Calculated properties

Al$_4$CO$_4$(110) surface [Cmc2$_1$], 9.6 Å film; WC (remark: doubtful: it includes the strain energy of another functional's geometry); surface energy 2.47 J/m²
V$_4$Cr$_3$ intermetallic [Cm], (010) surface, 4.3 Å film; MS-PBEl; density of states within about 0.2 eV of the Fermi level 1.108 states/eV per atom
Y$_2$IrNi intermetallic [P2$_1$/m], (100) surface, 15.6 Å film; LDA (remark: doubtful: it includes the strain energy of another functional's geometry); surface energy 1.32 J/m²
rubidium beryllium chloride (RbBeCl$_3$) [Cmc2$_1$], (010) surface, 13.7 Å film; PBEsol; surface energy 0.10 J/m²
Mn$_2$CoAl intermetallic [F-43m], substitutional Sn on the Co site (Sn$_{Co}$), 1 in 8; r2SCAN (remark: doubtful: the run may have ended in a false, metastable or unconverged electronic or spin state); lattice constant a 6.030 Å; mean distance from the doped site to its 8 nearest neighbours 2.778 Å; change in volume per atom 6.294 %
ULi₂Te₃ [No. 12], (010) surface, film 6.4 angstroms in thickness; PBEsol; mean distance to the nearest neighbour 2.859 Å; distance between the film's outermost nuclei 4.528 Å; shortest distance between two atoms 2.773 Å
Hf3ZrFe4 [P4/mmm]; r2SCAN; lattice constant a 3.132 Å; lattice constant c 12.53 Å; density 11.49 g/cm³; mean distance to the nearest neighbour 2.709 Å; shortest distance between two atoms 2.705 Å
delafossite YCuO$_2$ [R-3m], substitutional Cd on the Y site (Cd$_{Y}$), 1 in 7; SCAN; net spin moment of the cell 1 μB; largest spin moment on one atom 0.147 μB
calcium palladium silicide (Ca$_2$Pd$_6$Si) [R-3m], (0001) surface, 5.0 Å film; PET-OMat-S (machine-learned potential) (remark: doubtful); surface energy 0.98 J/m²
TaVW$_4$ intermetallic [P4/mmm], neutral antisite Ta on the vanadium sublattice (Ta$_{V}$), 24-atom cell; MVS; density of states within about 0.4 eV of the Fermi level 0.491 states/eV per atom
tantalum titanium carbide (TaTi$_3$C$_4$) [Cmmm], neutral missing Ta atom (v$_{Ta}$), 48-atom cell, from the pure elements; r2SCAN (remark: doubtful); formation energy 7.90 eV
MgSnC$_2$O$_6$ [R-3], neutral missing C atom (v$_{C}$), 40-atom cell, from the pure elements; MACE-MPA-0 (machine-learned potential); formation energy 4.69 eV
ordered Ba$_{0.5}$Sr$_{0.5}$TlI$_3$ [R3]; MS2 (remark: doubtful: it includes the strain energy of another functional's geometry); formation energy -1.44 eV per atom
AuBa₈N₂ [No. 2], carbon on the nitrogen site (C_{N}), 1-in-6 replacement; HSE06; substitution energy 3.18 eV
AsOF [Cc], substitutional Ge on the As site (Ge$_{As}$), 1 in 12; HLE17 (remark: doubtful: differences from other cells or methods may come from unequal k-meshes, smearings or other settings); largest spin moment on one atom 0.420 μB
RbKS [Pnma]; HSE06; lattice constant a 8.300 Å; lattice constant b 4.999 Å; lattice constant c 9.505 Å; density 2.638 g/cm³; mean distance to the nearest neighbour 3.222 Å; shortest distance between two atoms 3.146 Å
Ti$_4$VAl intermetallic [Amm2]; PET-MAD-S 1.6 (machine-learned potential); shear modulus (Hill average) 34.33 GPa; Young's modulus (Hill average) 93.41 GPa; highest zone-centre vibration of the computed cell 331.9 cm⁻¹; Poisson's ratio (Hill average) 0.360; longitudinal speed of sound in a polycrystal 5.856 km/s; transverse speed of sound in a polycrystal 2.736 km/s
calcium arsenide (CaAs$_2$) [Pnma], substitutional Te on the As site (Te$_{As}$) (7-fold site), 1 in 16; PET-OMat-S (machine-learned potential); substitution energy 0.32 eV
ZrNbGa intermetallic [P4/nmm], neutral antisite Ga on the Zr sublattice (Ga$_{Zr}$), 24-atom cell; PBEsol+DMFT; largest lasting moment of a d shell in the paramagnet 0.115 μB; largest instantaneous moment of a d shell 1.735 μB
ordered Sn$_{0.5}$Ge$_{0.4}$Si$_{0.1}$ [Cm], substitutional Sb on the Sn site (Sb$_{Sn}$) (site 5 of 5), 6.67% Sb; r2SCAN; density of states within about 0.4 eV of the Fermi level 0.187 states/eV per atom
TiTa$_2$Mo intermetallic [Immm]; LDA (VWN); computed band gap 0.00 eV
magnesium chromium manganese sulfide (Mg$_2$CrMn$_3$S$_8$) [R-3m], neutral missing S atom (v$_{S}$) (next to 1 Cr, 1 Mg and 2 Mn), 28-atom cell; PBEsol; mean outward shift of the defect site's first shell of neighbours -0.099 Å; largest shift of a host atom 0.573 Å
B2 VRu [Pm-3m], Ni substituting for V, 1 in 16; r2SCAN; lattice constant a 2.981 Å; mean distance from the doped site to its 8 nearest neighbours 2.635 Å; change in volume per atom -0.539 %
Rh2Al5 [P63/mmc]; HSE06 (remark: doubtful: it includes the strain energy of another functional's geometry); formation energy -0.92 eV per atom